DFT results

- MoO2Cl2 adsorbed on Mo(321) precovered with 7.2 CH3 per nm², 1.11 nm² cell: rev-vdW-DF2 (remark: this method missed its lab check on clean surfaces; the layer rearranges into a higher form than its reference, and a lower one may exist; an adsorbed state may be short-lived; it may split as it lands; the search may have missed a lower arrangement of the layer) shift in adsorption energy vs. the clean surface (positive if weaker) 2.39 eV
- SiH3SiH2SiH2 on Si-terminated CoSi2(111) with 16.1 preadsorbed Si atoms per nm², 1.12 nm² cell: r2SCAN+rVV10//rev-vdW-DF2 (remark: the same calculation in rev-vdW-DF2 missed its lab check on clean surfaces; a pose with a barely broken bond is lower; an adsorbed state may be short-lived) shift in adsorption energy vs. the clean surface (positive if weaker) 0.18 eV